B20 cobalt monosilicide [P2_13], +1% biaxial strain in the (001) plane by AM05 -> strain-induced change in total energy 3.014 meV per atom, mean biaxial stress (tension positive) 4.437 GPa
Ga7N2P5 [R3m], +1% biaxial strain in the (0001) plane by PBEsol -> strain-induced change in total energy 2.160 meV per atom, mean biaxial stress (tension positive) 1.990 GPa
Sc5Al2N7 [R-3m], +1.5% biaxial strain in the (0001) plane, other dimensions held by PBE -> strain-induced change in total energy 7.457 meV per atom, mean biaxial stress (tension positive) 7.510 GPa
CoNiSi4 [P4/mmm], +1.5% biaxial strain in the (001) plane by GFN1-xTB (tight binding) -> strain-induced change in total energy 2.412 meV per atom, mean biaxial stress (tension positive) 1.987 GPa